First-principles data

Within r2SCAN, a neutral P antisite on the Y site (P_Y) (site 3 of 3) in Y3Sc2InP6 [#156] (48-atom supercell) is found to have a mean outward displacement of first-shell atoms from the defect site of -0.135 angstrom and a largest displacement magnitude among host-lattice atoms of 0.255 angstrom.

A neutral Al antisite on the Cu site (Al_Cu) in AuCuAl4 [#97] (24-atom supercell) was studied in PBEsol, where its mean outward displacement of first-shell atoms from the defect site equals 0.081 angstrom and its largest displacement magnitude among host-lattice atoms equals 0.113 angstrom.